Q: What does HISS give for the As1 Sc2 Se1(11-20) surface in No. 166 (5.7 Å film)?
A: The density of states within about 0.2 eV of the Fermi energy is 0.317 states/eV per atom.

Task: estimate the r2SCAN meta-GGA result for the Cu5 Ni1(100) surface in No. 12 (11.3 Å film).
Answer: density of states within about 0.2 eV of the Fermi energy 0.434 states/eV per atom

Q: What does GGA-PBEsol give for the Mg5 Sc3(100) surface in No. 139 (5.0 Å film)?
A: The density of states within about 0.2 eV of the Fermi energy is 1.215 states/eV per atom.

Task: estimate the MS-PBEl result for the Ag3 Cu2(110) surface in No. 99 (8.1 Å film) (remark: doubtful).
Answer: density of states within about 0.2 eV of the Fermi energy 0.338 states/eV per atom

Q: What does r2SCAN meta-GGA give for the Ag8 In2 Mg1(100) surface in No. 12 (13.9 Å film) (remark: doubtful)?
A: The density of states within about 0.2 eV of the Fermi energy is 0.299 states/eV per atom.

Task: estimate the r²SCAN+SOC result for C2 Hf1 Sb2 Sc3 in No. 156.
Answer: density of states within about 0.2 eV of the Fermi energy 0.461 states/eV per atom

Q: What does GGA-PBEsol give for the Nb6 Ti2 Zr1(001) surface in No. 12 (14.0 Å film)?
A: The density of states within about 0.2 eV of the Fermi energy is 1.578 states/eV per atom.

Task: estimate the r²SCAN+rVV10 result for the B2 Fe2 La3 N3(100) surface in No. 139 (7.3 Å film).
Answer: density of states within about 0.2 eV of the Fermi energy 0.334 states/eV per atom, near-E_F spin polarization 8.91 % and maximum atom-resolved spin moment 2.691 μB

Q: What does GGA-PBEsol give for the N1 Ti1 Zr2(010) surface in No. 71 (4.1 Å film)?
A: The density of states within about 0.2 eV of the Fermi energy is 0.723 states/eV per atom.

Q: What does DFT-LDA give for the Ca1 Mn1 P2 Rh1(100) surface in No. 119 (7.9 Å film) (remark: doubtful)?
A: The density of states within about 0.2 eV of the Fermi energy is 0.787 states/eV per atom, the near-E_F spin polarization is -16.33 % and the maximum atom-resolved spin moment is 2.126 μB.

Q: What does r2SCAN meta-GGA give for the (110) surface of MnCo5 in P4/mmm (6.9 Å film) (remark: doubtful)?
A: The density of states within about 0.2 eV of the Fermi energy is 0.665 states/eV per atom.

Task: estimate the r²SCAN+SOC result for the Hf3 Pd1 Ru2(110) surface in No. 123 (9.0 Å film).
Answer: density of states within about 0.2 eV of the Fermi energy 0.651 states/eV per atom

Q: What does r²SCAN+SOC give for the (101) surface of CaPd2Au4 in I4/mmm (4.2 Å film) (remark: doubtful)?
A: The density of states within about 0.2 eV of the Fermi energy is 0.409 states/eV per atom.

Q: What does GGA-PBEsol give for the (001) surface of V2Mo2C3 in C2/m (10.2 Å film)?
A: The density of states within about 0.2 eV of the Fermi energy is 0.612 states/eV per atom.

Task: estimate the r2SCAN meta-GGA result for a film, in (100) orientation, of Au5 Sr1 Zn1 (about 11 Å thick, with Pt for the outermost Au) (remark: doubtful).
Answer: density of states within about 0.2 eV of the Fermi energy 0.307 states/eV per atom

Q: What does HSE06 hybrid DFT give for the Ir1 La2 Mg4 Rh1(010) surface in No. 38 (4.1 Å film) (remark: doubtful)?
A: The density of states within about 0.2 eV of the Fermi energy is 0.466 states/eV per atom.